Calculated properties

tetragonal PdBe12 in #139 | r2SCAN meta-GGA | shear modulus of elasticity: 77.9 GPa | modulus of elasticity in tension: 195 GPa | ν: 0.25 | theoretical density: 3.24 g/cm³ | bulk modulus under hydrostatic loading: 129 GPa | universal elastic anisotropy (AU): 3.1 [experiment: density 3.169 g/cm³ (X-ray density)]
monoclinic In4AlS6 in #9 | r2SCAN+rVV10 | elastic stiffness constant C46: -1.6 GPa